Calculated properties

| formula | symmetry | system | method | remark | result |
|---|---|---|---|---|---|
| ordered PtS₀.₂₅SeTe₀.₇₅ | P1, #1 | - | r2SCAN+rVV10 | - | N(E) within ~0.4 eV of EF 0.265 states/eV per atom |
| PtCuAl₆ | Pmmm, #47 | Cd on the Al site (site 1 of 3), 1 out of 24 | HSE06 | - | N(E) within ~0.4 eV of EF 0.317 states/eV per atom |
| HfTi2SiO8 | Cmm2 | - | DD-r2SCANH | - | calculated largest spacing between adjacent energy levels near the Fermi level 3.759 eV; calculated ε(lowest unoccupied) − ε(highest occupied) 3.759 eV |
| CoAsS(010) slab | Pmn2₁, #31 | 18.1 Å thick | vdW-DF2 | - | N(E) within ~0.2 eV of EF 0.173 states/eV per atom |
| GeAl₂O₄ | Ama2, #40 | neutral Ge vacancy defect, simulation box of 42 atoms | PBEsol | - | total magnetization of the cell 0.000 Bohr magnetons; max. atomic spin moment ms 0.169 Bohr magnetons |
| Pt₂Sn₃ | R3̄c, #167 | - | r2SCAN+SOC | doubtful: it includes the strain energy of another functional's geometry | heat of formation -0.44 eV atom⁻¹ |
| Zn₂CdTe₃(100) slab | Cmc2₁, #36 | 6.6 Å thick | HSE06 | - | mean NN distance 2.630 Å; extent of the slab's atomic coordinates along the surface normal 4.930 Å; shortest nearest-neighbor distance 2.578 Å |
| TiMo2Si3Ge3 | C2 | - | r2SCAN-L | - | N(E) within ~0.4 eV of EF 0.365 states/eV per atom |
| Hf₂Zr₂N₃ | P1̄, #2 | C on the N site (next to 2 Hf and 4 Zr), 1 out of 12 | HSE06 | doubtful: it includes the strain energy of another functional's geometry | substitutional energy 1.38 eV |
| H₂VO₃ | C2/c, #15 | - | r2SCANh | doubtful | calculated largest spacing between adjacent energy levels near the Fermi level 2.338 eV |
| TiAu₂Al(110) slab | P4/mmm, #123 | 8.6 Å thick | LDA | - | max. atomic spin moment ms 0.800 Bohr magnetons |
| MgTl₂SnS₄ | I4̄2m, #121 | Bi on the Sn site, 1 out of 4 | r2SCAN | doubtful | calculated largest spacing between adjacent energy levels near the Fermi level 0.530 eV |
| Sc₃InAl₂N₆ | Pm, #6 | Ti on the Sc site (site 2 of 3), 1 out of 6 | WC | doubtful: it includes the strain energy of another functional's geometry | substitutional energy 1.08 eV |
| Sr2CuSi | R3m | (11-20) surface, 4.2 Å film | r2SCAN+SOC | doubtful: it includes the strain energy of another functional's geometry | E_surf 0.70 J/m^2 |
| CaPd2Sn | P63/mmc | Pb substituting for Sn, 1 in 8 | v2-sregTM | - | N(E) within ~0.4 eV of EF 0.508 states/eV per atom |
| NbMoCr₂C₂ | P4mm, #99 | - | PBEsol | - | B0 288 GPa |